{"compound": "monoclinic NiPtS4", "space_group": "P2/m", "method": "r2SCAN+rVV10", "volume [Å³/atom]": 18.6}
{"compound": "monoclinic Na2SnSe3", "space_group": "C2/m", "method": "r2SCAN+rVV10", "field gradient Vzz (Sn) [×10²¹ V/m²]": -0.74, "field gradient's asymmetry (Sn)": 0.12}